Computed values

[ωB97M-V//ωB97X-D3(BJ)] reaction InHI(g) + e⁻ → InI⁺(g) + H(g) + 2e⁻ (remark: not checked against measurements): thermodynamic threshold (T = 0 K) = 9.66 eV
[ωB97M-V//ωB97X-D3(BJ)] gas-phase dissociative electron attachment e⁻ + ZrCl3(OSiMe3) → ZrCl2(OSiMe3)⁻ + Cl (remark: not checked against measurements): thermodynamic threshold (T = 0 K) = 3.93 eV
[CCSD(T)//ωB97X-D3(BJ)] reaction MoO2Cl(NH2)(g) + e⁻ → MoO2Cl(g) + NH2⁺(g) + 2e⁻ (remark: not checked against measurements; some of this molecule's thresholds have a large triples correction): thermodynamic threshold (T = 0 K) = 15.05 eV
[PBE0-D3(BJ)//ωB97X-D3(BJ)] gas-phase dissociative electron attachment e⁻ + RhMe(CO) → RhMe⁻ + CO (remark: not checked against measurements): thermodynamic threshold (T = 0 K) = 1.34 eV
[CCSD(T)//ωB97X-D3(BJ)] gas-phase ion-pair formation e⁻ + Ru(OMe) → Ru⁺ + OCH3⁻ + e⁻ (remark: not checked against measurements; an atom's spin-orbit lowering may be too small): thermodynamic threshold (T = 0 K) = 8.46 eV
[CCSD(T)//ωB97X-D3(BJ)] gas-phase dissociative electron attachment e⁻ + NEt2 → CH3CH2NCH2 + CH3⁻, parent molecule: diethylaminyl radical (remark: not checked against measurements): thermodynamic threshold (T = 0 K) = 0.89 eV
[r2SCAN-D4//ωB97X-D3(BJ)] gas-phase dissociative ionization e⁻ + MoCpH → MoCp⁺ + H + 2 e⁻ (remark: not checked against measurements; a ground state's spin is unsure): thermodynamic threshold (T = 0 K) = 8.91 eV
[CCSD(T)//ωB97X-D3(BJ)] the gas-phase ion-pair formation e⁻ + SO2F → SO2⁺ + F⁻ + e⁻ (remark: not checked against measurements): thermodynamic threshold (T = 0 K) = 10.66 eV
[ωB97M-V//ωB97X-D3(BJ)] formation of F⁻ and neutral BF2(thf) by DEA to BF3(thf) in the gas phase, thf: tetrahydrofuran (remark: not checked against measurements): thermodynamic threshold (T = 0 K) = 4.19 eV
[ωB97M-V//ωB97X-D3(BJ)] H⁻ formation from gaseous As(O)H by electron-induced ion-pair dissociation, leaving AsO⁺ (remark: not checked against measurements): thermodynamic threshold (T = 0 K) = 10.04 eV
[ωB97M-V//ωB97X-D3(BJ)] AlH(OH) + H⁺ + 2e⁻ channel in the electron ionization of gas-phase AlH2(OH) (remark: not checked against measurements): thermodynamic threshold (T = 0 K) = 17.09 eV
[CCSD(T)//ωB97X-D3(BJ)] reaction VI4(g) + e⁻ → VI3⁺(g) + I(g) + 2e⁻ (remark: not checked against measurements; some of this molecule's thresholds have a large triples correction; includes a large, rough spin-orbit shift): thermodynamic threshold (T = 0 K) = 10.10 eV
[B2GP-PLYP-D3(BJ)//ωB97X-D3(BJ)] Mo⁺ + Br + 2e⁻ channel of gas-phase MoBr electron ionization (remark: not checked against measurements; includes a large, rough spin-orbit shift): thermodynamic threshold (T = 0 K) = 10.29 eV
[ωB97M-V//ωB97X-D3(BJ)] F atom elimination from TiHF2 upon gas-phase electron capture to leave the TiHF⁻ anion (remark: not checked against measurements; a ground state's spin is unsure; spin-contaminated): thermodynamic threshold (T = 0 K) = 5.65 eV
[ωB97M-V//ωB97X-D3(BJ)] F⁻ formation from gaseous TaF4(NCO) by electron-induced ion-pair dissociation, leaving TaF3(NCO)⁺ (remark: not checked against measurements): thermodynamic threshold (T = 0 K) = 9.77 eV
[PBE0-D3(BJ)//ωB97X-D3(BJ)] the gas-phase dissociative electron attachment e⁻ + WH2 → WH⁻ + H (remark: not checked against measurements): thermodynamic threshold (T = 0 K) = 2.01 eV